Simulation summary

amorphous indium zinc oxide with an atomic In:Zn ratio of 5:1, O atom (bonded to 4 In at 2.14 to 2.39 Å), defect-free, quenched sample 6 by r2SCAN (remark: such values missed their lab check; a learned potential made the glass) → NQCC C_Q for ¹⁷O 2.13 MHz, η (EFG) 0.25
amorphous In-Zn oxide (In:Zn = 1:5), O atom (bonded to 4 Zn at 1.95 to 2.07 Å), defect-free, quenched sample 6 by r2SCAN (remark: such values missed their lab check; a learned potential made the glass) → NQCC C_Q for ¹⁷O -4.28 MHz, η (EFG) 0.29
amorphous indium gallium oxide with an atomic In:Ga ratio of 3:1, O atom (bonded to 3 In; 3.92 Å from the defect) at interstitial H (charge -1; as H on metal; nearest metals In at 1.8 Å, In at 1.9 Å, Ga at 2.8 Å, In at 3.1 Å and In at 3.4 Å) by HSE06 on r²SCAN geometries (remark: such values missed their lab check; a learned potential made the glass; usually not the lowest form at this charge) → NQCC C_Q for ¹⁷O 5.45 MHz
amorphous In-Ga-Zn-O (In:Ga:Zn = 1:1:2), O atom (bonded to 1 Ga and 3 Zn; 2.92 Å from the defect) at an O vacancy holding one H (charge +1; as H on metal; the missing O was bonded to 2 Ga and 1 Zn; nearest metals Ga at 1.8 Å, Zn at 2.2 Å, Ga at 2.9 Å, Zn at 3.1 Å and Zn at 3.2 Å) by LAK on r²SCAN geometries (remark: such values missed their lab check; a learned potential made the glass; includes a lasting rearrangement of the glass; the sign means little, as η is near 1) → NQCC C_Q for ¹⁷O 2.36 MHz
amorphous indium gallium oxide with an atomic In:Ga ratio of 1:2, O atom (bonded to 1 In and 2 Ga; 3.71 Å from the defect) at an O vacancy (charge +2; the missing O was bonded to 1 In and 2 Ga; nearest metals Ga at 2.0 Å, Ga at 2.1 Å, In at 2.2 Å, Ga at 3.3 Å and Ga at 3.5 Å) by HSE06 on r²SCAN geometries (remark: such values missed their lab check; a learned potential made the glass) → NQCC C_Q for ¹⁷O 5.59 MHz
amorphous gallium zinc oxide with an atomic Ga:Zn ratio of 5:1, O atom (bonded to 2 Ga and 2 Zn at 1.89 to 2.04 Å), defect-free, quenched sample 7 by HSE06 on r²SCAN geometries (remark: such values missed their lab check; a learned potential made the glass) → NQCC C_Q for ¹⁷O 3.13 MHz
amorphous In-Ga-Zn-O (In:Ga:Zn = 2:1:3), O atom (bonded to 3 In and 1 Zn; 2.71 Å from the defect) at an O vacancy (charge +2; the missing O was bonded to 2 In and 2 Zn; nearest metals Zn at 1.8 Å, In at 2.6 Å, Zn at 2.6 Å, In at 2.7 Å and In at 3.4 Å) by HSE06 on r²SCAN geometries (remark: such values missed their lab check; a learned potential made the glass; includes a lasting rearrangement of the glass) → NQCC C_Q for ¹⁷O 1.76 MHz
amorphous indium gallium oxide with an atomic In:Ga ratio of 2:1, O atom (bonded to 2 In and 1 Ga; 3.81 Å from the defect) at interstitial H (charge -1; as H on metal; nearest metals Ga at 1.6 Å, In at 2.1 Å, Ga at 3.0 Å, Ga at 3.1 Å and Ga at 3.4 Å) by LAK on r²SCAN geometries (remark: such values missed their lab check; a learned potential made the glass; usually not the lowest form at this charge) → NQCC C_Q for ¹⁷O 5.70 MHz
amorphous indium gallium oxide with an atomic In:Ga ratio of 1:1, O atom (bonded to 3 Ga; 3.45 Å from the defect) at an O vacancy (charge 0; the missing O was bonded to 1 In and 2 Ga; nearest metals Ga at 1.5 Å, Ga at 1.7 Å, In at 2.3 Å, In at 3.5 Å and In at 3.6 Å) by LAK on r²SCAN geometries (remark: such values missed their lab check; a learned potential made the glass) → NQCC C_Q for ¹⁷O 3.06 MHz
amorphous In-Ga-Zn-O (In:Ga:Zn = 1:4:1), O atom (bonded to 1 In, 2 Ga and 1 Zn at 1.88 to 2.29 Å), defect-free, quenched sample 5 by HSE06 on r²SCAN geometries (remark: such values missed their lab check; a learned potential made the glass) → NQCC C_Q for ¹⁷O -4.26 MHz
amorphous gallium zinc oxide with an atomic Ga:Zn ratio of 1:1, O atom (bonded to 2 Ga and 2 Zn at 1.89 to 2.16 Å), defect-free, quenched sample 5 by HSE06 on r²SCAN geometries (remark: such values missed their lab check; a learned potential made the glass) → NQCC C_Q for ¹⁷O -3.74 MHz
amorphous In2O3, O atom (bonded to 3 In at 2.08 to 2.17 Å), defect-free, quenched sample 7 by r2SCAN (remark: such values missed their lab check; a learned potential made the glass) → NQCC C_Q for ¹⁷O 5.48 MHz, η (EFG) 0.33